Computed values

Within r²SCAN, a Zn atom (bonded to 4 O; 3.43 Å from the defect) at an O vacancy (charge 0; the missing O was bonded to 4 Zn; nearest metals Zn at 1.6 Å, Zn at 1.7 Å, Zn at 1.8 Å, Zn at 2.4 Å and Zn at 3.4 Å) in amorphous In-Zn-O with In:Zn = 1:2 (remark: not checked against measurements; a learned potential made the glass; with the core hole its sign may differ) is found to have an initial-state ΔBE(Zn 1s) vs. the Zn mean in the defect-free film of 0.23 eV and a defect-induced initial-state shift in the Zn 1s binding energy of the same atom of -0.01 eV.
Within r²SCAN, a Zn atom (bonded to 4 O; 2.86 Å from the defect) at an O vacancy (charge 0; the missing O was bonded to 2 In and 2 Zn; nearest metals In at 1.6 Å, In at 1.9 Å, Zn at 2.3 Å, Zn at 2.7 Å and Zn at 2.9 Å) in amorphous indium gallium zinc oxide with an atomic ratio of In:Ga:Zn = 5:1:6 (remark: not checked against measurements; a learned potential made the glass; with the core hole its sign may differ) is found to have an initial-state ΔBE(Zn 1s) vs. the Zn mean in the defect-free film of 0.28 eV and a defect-induced initial-state shift in the Zn 1s binding energy of the same atom of 0.05 eV.
Within r²SCAN, a Zn atom (bonded to 4 O; 2.88 Å from the defect) at an O vacancy (charge +2; the missing O was bonded to 4 Zn; nearest metals Zn at 1.9 Å, Zn at 2.0 Å, Zn at 2.1 Å, Zn at 2.9 Å and Zn at 3.3 Å) in amorphous In-Zn-O with In:Zn = 1:5 (remark: not checked against measurements; a learned potential made the glass; without the cell's charged background, about 0.2 eV higher per unit of positive charge; with the core hole its sign may differ) is found to have an initial-state ΔBE(Zn 1s) vs. the Zn mean in the defect-free film of -0.03 eV and a defect-induced initial-state shift in the Zn 1s binding energy of the same atom of 0.05 eV.
A Zn atom (bonded to 4 O; 3.55 Å from the defect) at an O vacancy holding one H (charge +1; as H on metal; the missing O was bonded to 2 In and 2 Zn; nearest metals Zn at 2.2 Å, Zn at 2.3 Å, In at 2.3 Å, In at 2.6 Å and In at 3.0 Å) in amorphous In-Zn-O with In:Zn = 2:1 was studied in r²SCAN (remark: not checked against measurements; a learned potential made the glass; without the cell's charged background, about 0.2 eV higher per unit of positive charge; with the core hole its sign may differ), where its initial-state ΔBE(Zn 1s) vs. the Zn mean in the defect-free film equals -0.04 eV and its defect-induced initial-state shift in the Zn 1s binding energy of the same atom equals 0.14 eV.
A Zn atom (bonded to 4 O; 3.69 Å from the defect) at interstitial H (charge -1; as a hydroxyl; nearest metals Ga at 2.3 Å, In at 2.5 Å, Ga at 2.5 Å, In at 2.6 Å and In at 2.9 Å) in amorphous In-Ga-Zn oxide (In:Ga:Zn = 3:2:1) was studied in r²SCAN (remark: not checked against measurements; a learned potential made the glass; metals trap two of the electrons, and in HSE06 such forms are almost never as stable as charge +1; includes a lasting rearrangement of the glass; without the cell's charged background, about 0.2 eV higher per unit of positive charge; with the core hole its sign may differ), where its initial-state ΔBE(Zn 1s) vs. the Zn mean in the defect-free film equals 0.13 eV and its defect-induced initial-state shift in the Zn 1s binding energy of the same atom equals 0.11 eV.
Within r²SCAN, a Zn atom (bonded to 3 O; 2.90 Å from the defect) at interstitial H (charge -1; as a hydroxyl; nearest metals Zn at 2.4 Å, Zn at 2.5 Å, Zn at 2.5 Å, Zn at 2.6 Å and Ga at 2.8 Å) in amorphous Ga-Zn-O with Ga:Zn = 1:5 (remark: not checked against measurements; a learned potential made the glass; metals trap two of the electrons, and in HSE06 such forms are almost never as stable as charge +1; includes a lasting rearrangement of the glass; without the cell's charged background, about 0.2 eV higher per unit of positive charge; with the core hole its sign may differ) is found to have an initial-state ΔBE(Zn 1s) vs. the Zn mean in the defect-free film of 0.95 eV and a defect-induced initial-state shift in the Zn 1s binding energy of the same atom of 0.14 eV.
A Zn atom (bonded to 3 O; to 4 O without the defect; 1.71 Å from the defect) at an O vacancy (charge 0; the missing O was bonded to 2 In and 1 Zn; nearest metals Zn at 1.7 Å, In at 2.1 Å, In at 2.5 Å, Zn at 2.7 Å and In at 3.0 Å) in amorphous In-Zn-O with In:Zn = 5:1 was studied in r²SCAN (remark: not checked against measurements; a learned potential made the glass; it may ionize in a larger cell; with the core hole its sign may differ), where its initial-state ΔBE(Zn 1s) vs. the Zn mean in the defect-free film equals 0.83 eV and its defect-induced initial-state shift in the Zn 1s binding energy of the same atom equals 0.92 eV.
Within r²SCAN, a Zn atom (bonded to 5 O; 4.00 Å from the defect) at an O vacancy holding one H (charge +1; as H on metal; the missing O was bonded to 1 In and 2 Ga; nearest metals Ga at 1.9 Å, Ga at 2.2 Å, In at 2.8 Å, In at 3.4 Å and In at 3.5 Å) in amorphous indium gallium zinc oxide with an atomic ratio of In:Ga:Zn = 3:1:1 (remark: not checked against measurements; a learned potential made the glass; without the cell's charged background, about 0.2 eV higher per unit of positive charge; with the core hole its sign may differ) is found to have an initial-state ΔBE(Zn 1s) vs. the Zn mean in the defect-free film of -0.42 eV and a defect-induced initial-state shift in the Zn 1s binding energy of the same atom of -0.16 eV.
Within r²SCAN, a Zn atom (bonded to 4 O; 3.76 Å from the defect) at an O vacancy (charge 0; the missing O was bonded to 2 Ga and 1 Zn; nearest metals Ga at 1.7 Å, Ga at 1.7 Å, Zn at 2.8 Å, Ga at 3.2 Å and Ga at 3.3 Å) in amorphous indium gallium zinc oxide with an atomic ratio of In:Ga:Zn = 1:3:2 (remark: not checked against measurements; a learned potential made the glass; with the core hole its sign may differ) is found to have an initial-state ΔBE(Zn 1s) vs. the Zn mean in the defect-free film of -0.32 eV and a defect-induced initial-state shift in the Zn 1s binding energy of the same atom of 0.12 eV.
Within r²SCAN, a Zn atom (bonded to 6 O; 3.66 Å from the defect) at two interstitial H from a split H2 (charge 0; as one H on metal and a hydroxyl; the metals nearest to either H are Zn at 1.7 Å, In at 2.1 Å, Zn at 2.5 Å, Zn at 2.5 Å and In at 2.7 Å) in amorphous InGaZnO4 cooled from the melt at 270 K/ps (remark: not checked against measurements; a learned potential made the glass; with the core hole its sign may differ) is found to have an initial-state ΔBE(Zn 1s) vs. the Zn mean in the defect-free film of -0.36 eV and a defect-induced initial-state shift in the Zn 1s binding energy of the same atom of -0.01 eV.
A Zn atom (bonded to 3 O; to 4 O without the defect; 1.89 Å from the defect) at an O vacancy with one H 3.4 Å away (charge -1; as H on metal; the missing O was bonded to 4 Zn; the metals nearest to the vacant site are In at 1.8 Å, Zn at 1.9 Å, Zn at 1.9 Å, Zn at 2.7 Å and Zn at 3.1 Å) in amorphous In-Zn-O with In:Zn = 1:3 was studied in r²SCAN (remark: not checked against measurements; a learned potential made the glass; it may ionize in a larger cell; metals trap two of the electrons, and in HSE06 such forms are almost never as stable as charge +1; without the cell's charged background, about 0.2 eV higher per unit of positive charge; with the core hole its sign may differ), where its initial-state ΔBE(Zn 1s) vs. the Zn mean in the defect-free film equals 0.30 eV and its defect-induced initial-state shift in the Zn 1s binding energy of the same atom equals 0.50 eV.
A Zn atom (bonded to 5 O; 3.92 Å from the defect) at an O vacancy (charge +2; the missing O was bonded to 2 In and 1 Zn; nearest metals Zn at 2.2 Å, In at 2.6 Å, In at 2.6 Å, Zn at 2.9 Å and In at 3.1 Å) in amorphous indium gallium zinc oxide with an atomic ratio of In:Ga:Zn = 3:1:2 was studied in r²SCAN (remark: not checked against measurements; a learned potential made the glass; without the cell's charged background, about 0.2 eV higher per unit of positive charge; with the core hole its sign may differ), where its initial-state ΔBE(Zn 1s) vs. the Zn mean in the defect-free film equals -0.20 eV and its defect-induced initial-state shift in the Zn 1s binding energy of the same atom equals 0.22 eV.
Within r²SCAN, a Zn atom (bonded to 5 O; to 4 O without the defect; 3.02 Å from the defect) at an O vacancy holding two H (charge +2; as one H on metal and a hydroxyl; the missing O was bonded to 3 In and 1 Zn; nearest metals In at 2.1 Å, In at 2.3 Å, Zn at 2.3 Å, In at 2.6 Å and Ga at 3.3 Å) in amorphous indium gallium zinc oxide with an atomic ratio of In:Ga:Zn = 4:1:1 (remark: not checked against measurements; a learned potential made the glass; without the cell's charged background, about 0.2 eV higher per unit of positive charge; with the core hole its sign may differ) is found to have an initial-state ΔBE(Zn 1s) vs. the Zn mean in the defect-free film of 0.36 eV and a defect-induced initial-state shift in the Zn 1s binding energy of the same atom of 0.07 eV.
A Zn atom (bonded to 4 O; 3.16 Å from the defect) at an O vacancy with one H 3.6 Å away (charge -1; as H on metal; the missing O was bonded to 1 In and 3 Zn; the metals nearest to the vacant site are In at 2.0 Å, Zn at 2.1 Å, In at 2.4 Å, In at 2.6 Å and Zn at 3.1 Å) in amorphous In-Zn-O with In:Zn = 1:1 was studied in r²SCAN (remark: not checked against measurements; a learned potential made the glass; it may ionize in a larger cell; metals trap two of the electrons, and in HSE06 such forms are almost never as stable as charge +1; without the cell's charged background, about 0.2 eV higher per unit of positive charge; with the core hole its sign may differ), where its initial-state ΔBE(Zn 1s) vs. the Zn mean in the defect-free film equals 0.19 eV and its defect-induced initial-state shift in the Zn 1s binding energy of the same atom equals 0.19 eV.
Within r²SCAN, a Zn atom (bonded to 4 O; 3.65 Å from the defect) at interstitial H (charge -1; as H on metal; nearest metals Zn at 1.7 Å, Zn at 1.8 Å, Zn at 1.9 Å, Ga at 3.5 Å and In at 3.5 Å) in amorphous In-Ga-Zn oxide (In:Ga:Zn = 2:1:3) (remark: not checked against measurements; a learned potential made the glass; usually not the lowest form at this charge; includes a lasting rearrangement of the glass; without the cell's charged background, about 0.2 eV higher per unit of positive charge; with the core hole its sign may differ) is found to have an initial-state ΔBE(Zn 1s) vs. the Zn mean in the defect-free film of 0.06 eV and a defect-induced initial-state shift in the Zn 1s binding energy of the same atom of -0.12 eV.
A Zn atom (bonded to 4 O; 3.67 Å from the defect) at an O vacancy (charge 0; the missing O was bonded to 1 In and 3 Zn; nearest metals Zn at 1.5 Å, Zn at 1.6 Å, Zn at 1.6 Å, In at 2.4 Å and Zn at 3.6 Å) in amorphous indium gallium zinc oxide with an atomic ratio of In:Ga:Zn = 1:1:4 was studied in r²SCAN (remark: not checked against measurements; a learned potential made the glass; with the core hole its sign may differ), where its initial-state ΔBE(Zn 1s) vs. the Zn mean in the defect-free film equals 0.33 eV and its defect-induced initial-state shift in the Zn 1s binding energy of the same atom equals -0.06 eV.
Within r²SCAN, a Zn atom (with a share of the trapped electrons; neighbours O at 1.95, 1.99 and 2.05 Å; nearest metal In at 2.54 Å; 4.71 Å from the defect) at interstitial H (charge -1; as a hydroxyl; nearest metals Zn at 2.3 Å, In at 2.6 Å, Ga at 2.8 Å, In at 2.9 Å and Zn at 3.0 Å) in amorphous indium gallium zinc oxide with an atomic ratio of In:Ga:Zn = 5:1:3 (remark: not checked against measurements; a learned potential made the glass; it may ionize in a larger cell; metals trap two of the electrons, and in HSE06 such forms are almost never as stable as charge +1; without the cell's charged background, about 0.2 eV higher per unit of positive charge; with the core hole its sign may differ) is found to have an initial-state ΔBE(Zn 1s) vs. the Zn mean in the defect-free film of 0.56 eV and a defect-induced initial-state shift in the Zn 1s binding energy of the same atom of 0.60 eV.
Within r²SCAN, a Zn atom (with a share of the trapped electrons; neighbours O at 2.03, 2.16 and 2.42 Å; nearest metal Zn at 2.44 Å; 2.08 Å from the defect) at an O vacancy holding one H (charge -1; as H on metal; the missing O was bonded to 1 Ga and 3 Zn; nearest metals Ga at 1.8 Å, Zn at 2.1 Å, Zn at 2.2 Å, Zn at 2.8 Å and Zn at 3.2 Å) in amorphous Ga-Zn oxide (Ga:Zn = 1:2) (remark: not checked against measurements; a learned potential made the glass; metals trap two of the electrons, and in HSE06 such forms are almost never as stable as charge +1; without the cell's charged background, about 0.2 eV higher per unit of positive charge; with the core hole its sign may differ) is found to have an initial-state ΔBE(Zn 1s) vs. the Zn mean in the defect-free film of 1.16 eV and a defect-induced initial-state shift in the Zn 1s binding energy of the same atom of 0.87 eV.
A Zn atom (bonded to 4 O; 3.69 Å from the defect) at interstitial H (charge -1; as H on metal; nearest metals Ga at 1.6 Å, Ga at 2.7 Å, Ga at 2.9 Å, Zn at 3.2 Å and Zn at 3.4 Å) in amorphous In-Ga-Zn oxide (In:Ga:Zn = 1:2:1) was studied in r²SCAN (remark: not checked against measurements; a learned potential made the glass; usually not the lowest form at this charge; without the cell's charged background, about 0.2 eV higher per unit of positive charge; with the core hole its sign may differ), where its initial-state ΔBE(Zn 1s) vs. the Zn mean in the defect-free film equals -0.08 eV and its defect-induced initial-state shift in the Zn 1s binding energy of the same atom equals -0.09 eV.
Within r²SCAN, a Zn atom (bonded to 4 O; 3.71 Å from the defect) at an O vacancy (charge 0; the missing O was bonded to 1 In, 1 Ga and 1 Zn; nearest metals In at 2.3 Å, Zn at 2.3 Å, Ga at 2.6 Å, Ga at 2.6 Å and Zn at 3.2 Å) in amorphous indium gallium zinc oxide with an atomic ratio of In:Ga:Zn = 1:4:1 (remark: not checked against measurements; a learned potential made the glass; it may ionize in a larger cell; includes a lasting rearrangement of the glass; with the core hole its sign may differ) is found to have an initial-state ΔBE(Zn 1s) vs. the Zn mean in the defect-free film of -0.33 eV and a defect-induced initial-state shift in the Zn 1s binding energy of the same atom of -0.27 eV.